DFT results

DFT (r2SCAN) run on PuMo2O7 (space group Cmc21) finished: volume = 12.8 Å³/atom
hybrid DFT (HSE06) run on Ti2FeNiSb2 (space group R3m) finished: calculated band gap = 1.51 eV
DFT (r2SCAN) run on Li7NbO6 (space group P1) finished: density = 3.16 g/cm³, cohesive energy = 4.81 eV/atom
r²SCAN+rVV10 run on Ca3Si8P8Cl6 (space group C2) finished: volume = 24.3 Å³/atom
DFT (r2SCAN) run on TlInBr2 (space group Amm2) finished: magnetic moment = 0.00 μB/atom
DFT (r2SCAN) run on Th2Mn3C2As2 (space group I4/mmm) finished: density = 8.64 g/cm³, energy above competing phases = 121 meV/atom, cohesive energy = 5.36 eV/atom, states at Fermi level = 0.48 per eV per atom
hybrid DFT (HSE06) run on Li2Y2CdTe5 (space group P3m1) finished: calculated band gap = 1.59 eV
DFT (r2SCAN) run on Sr2BN2(N3) (space group P4/mmm) finished: magnetic moment = 0.00 μB/atom
PBE+U run on Li3Fe2O5 (space group C2/m) finished: largest atomic moment = 3.74 μB, magnetisation = 0.00 T, lead of parallel spins over the best other order = -55 meV per magnetic atom
DFT-PBE run on TmPd4In3 (space group R-3m) finished: shear modulus = 28.2 GPa, Young's modulus = 78 GPa
r²SCAN+U run on Tl3NiF5 (space group P4/mmm) finished: largest atomic moment = 1.74 μB, magnetisation = 0.00 T, lead of parallel spins over the best other order = -47 meV per magnetic atom
DFT (r2SCAN) run on Re4B (space group P63/mmc), no spin finished: calculated band gap = 0.00 eV